Calculated properties

Compound, Space group, Case, Theory, Volume [Å³/atom]
SiGe, R3, -, GFN1-xTB (tight binding), 21.3
Ni4PdSc, F-43m, uniaxially strained by -1.5% along [110], DFT (LDA), 11.9